## C4 K4 Ni1 Pt1 [P-3m1]
hybrid DFT (HSE06) results
calculated energy band gap: 1.30 eV

## Hf2TaW3 [R-3m], (11-26) surface
DFT (r2SCAN) results
surface energy: 3.15 J/m²

## Ca2Sb [I4/mmm], (101) surface
DFT (r2SCAN) results
surface energy: 0.65 J/m²

## Ba1 Cu1 La1 Si2 Zn1 [P3m1]
DFT (r2SCAN) results
mean formation energy of a set of vacancies: 1.81 eV